First-principles data

Task: estimate the rev-vdW-DF2 result for Ru(CH2CHCHCH2)(PhEt) adsorbed on Ru(0001) precovered with 7.5 NH per nm² (1.59 nm² cell, PhEt: ethylbenzene) (remark: an adsorbate's ring lies on the surface, and has nearly left its metal; the layer has a lower arrangement that the search missed).
Answer: shortest H–Ru bond length between adsorbate and surface 2.01 Å